cubic diindium trioxide, Fe replacing In, charge +2, spin 3/2, on the In site with 6 O at a mean 2.18 Å, about S6 symmetry, nucleus: In with 6 O at 2.13 to 2.23 Å, 6.35 Å from the atom with the most spin, mean of 6 alike / HSE06 hybrid DFT (remark: the isotropic part lacks core polarization) / smallest-magnitude principal value of the ¹¹⁵In hyperfine tensor 0.91 MHz / A(¹¹⁵In) principal value (second largest in magnitude) 0.95 MHz / largest-magnitude principal component of the indium-115 hyperfine interaction 1.15 MHz